DFT results

Q: What does HSE give for BiCd2Sb3Sr4 (space group Cm, no. 8)?
A: The calculated energy band gap is 1.01 eV.

Q: What does r²SCAN give for the Au2BaSe4V(010) surface (space group I222, no. 23) (slab thickness = 7.8 Å)?
A: The calculated energy band gap is 0.49 eV.

Task: estimate the GGA-PBEsol result for RhPd (space group P3m1).
Answer: calculated energy band gap 0.00 eV

Task: estimate the GGA-PBEsol result for the ScZn2Zr(110) surface (space group Fm-3m, no. 225) (slab thickness = 4.7 Å).
Answer: calculated energy band gap 0.00 eV